First-principles data

According to r²SCAN, a Ga atom (neighbours O at 1.82, 1.85 and 1.94 Å; nearest metal Zn at 2.84 Å; 1.83 Å from the defect) with the most spin in its sphere at an O vacancy holding one H (charge 0; as H on metal; the missing O was bonded to 1 In, 1 Ga and 2 Zn; nearest metals Ga at 1.8 Å, Zn at 2.1 Å, In at 2.4 Å, Zn at 2.5 Å and Ga at 3.5 Å) in a-InGaZnO4 (cooling rate 3 K/ps) (remark: a learned potential made the glass; it may ionize in a larger cell; this form is never the stable one in HSE06) has a net s spin on the atom (in its PAW sphere) of 0.082 electrons, a net p spin on the atom (in its PAW sphere) of 0.095 electrons and a net d spin on the atom (in its PAW sphere) of 0.012 electrons.